Computed values

## Si, substitutional S atom complexed with a substitutional Au atom, charge 0, spin 1/2, about Cs symmetry, nucleus: Si with 4 Si at 2.36 to 2.37 Å, 5.91 Å from the atom with the most spin, mean of 2 alike
r²SCAN on HSE06 geometries results
remark: the isotropic part lacks core polarization
isotropic ²⁹Si hyperfine coupling a: -36.5 MHz
axial ²⁹Si hyperfine coupling b (A∥ = a + 2b): -4.48 MHz